Calculated properties

BiSc3Te2 [R-3m] was studied in r2SCAN, where its formation energy equals -1.18 eV/atom.
Ta3SiN2 [P6_3/mmc] was studied in r2SCAN, where its spin polarisation of the current, negative for the minority spin equals 0.00 %, its lowest plasma frequency of any direction equals 3.69 eV, its highest plasma frequency of any direction equals 5.04 eV, its resistivity times mean free path equals 11.8 10⁻¹⁶ Ω m², its resistivity times mean free path, along the best axis equals 10.2 10⁻¹⁶ Ω m² and its resistivity times mean free path, along the worst axis equals 17.2 10⁻¹⁶ Ω m².